Computed values

crystal  space group  system  method  remark  Eb(solute–vacancy), with Eb > 0 for attraction [eV]
cubic OsAl  Pm-3m, #221  vacancy-mediated migration of vanadium, Al-site substitutional–vacancy pair, vacancy also on the Al site  RPBE on r²SCAN geometries  not checked against measurements; a lower, disordered structure isn't counted; in the lowest pair an atom of Os has filled the Al vacancy and left its own site empty  -0.01
cubic Mo3Si (trimolybdenum silicide)  Pm-3n, #223  vacancy-mediated migration of In, Mo-site substitutional–vacancy pair, vacancy also on the Mo site  PBEsol on r²SCAN geometries  not checked against measurements  1.68
Ta2N  P-31m  Cr migration by the vacancy mechanism, on Ta's site, paired with a vacancy of Ta  optB86b-vdW on r²SCAN geometries  not checked against measurements  0.34
tetragonal Ru2Al3  I4/mmm, #139  vacancy-mediated migration of Cr, Ru-site substitutional–vacancy pair, vacancy also on the Ru site  optB86b-vdW on r²SCAN geometries  not checked against measurements  0.03
hexagonal NbN (niobium nitride)  P-6m2, #187  vacancy-mediated migration of Pd, Nb-site substitutional–vacancy pair, vacancy also on the Nb site  r2SCAN meta-GGA  not checked against measurements  0.19